Task: estimate the rVV10 result for HfPt₂S₆ (R-3) (remark: doubtful).
Answer: electron band mass 0.74 m₀

Q: What does GGA-PBEsol give for Cu2HgSiS4 (I-42m)?
A: The electron band mass is 0.13 m₀.

Q: What does rVV10 give for a nanosheet of Sn₃ZnO₄ (Amm2) (3 monolayers)?
A: The electron band mass is 0.52 m₀.

Task: estimate the r²SCAN result for Cs₂MgMnF₆ (P4/mmm) (remark: doubtful).
Answer: electron band mass 3.93 m₀

Q: What does r2SCAN+rVV10 give for Rb₂CdF₄ (I4/mmm)?
A: The electron band mass is 0.50 m₀.

Task: estimate the r²SCAN result for In₂Al₆As₆BiSb (Cm).
Answer: electron band mass 0.10 m₀

Task: estimate the GGA-PBEsol result for ordered CdS₀.₄Se₀.₄Te₀.₂ (Cm).
Answer: electron band mass 0.06 m₀

Task: estimate the HSE result for In₂HfSiO₇ (Cm).
Answer: electron band mass 0.42 m₀